Calculated properties

Task: estimate the MACE-MPA-0 (machine-learned potential) result for In2Au3As5 (R3m).
Answer: V/N 27.1 Å³/atom